Simulation summary

Within DFT (PBEsol), Ba2CdO3 (I4/mmm) (on the lattice of Sr2CdO3) is found to have a VRH shear modulus G of 26.68 GPa, a modulus of elasticity (Hill average) of 75.38 GPa, a c11 of 181.4 GPa, a c12 of 137.7 GPa and a c13 of 97.14 GPa.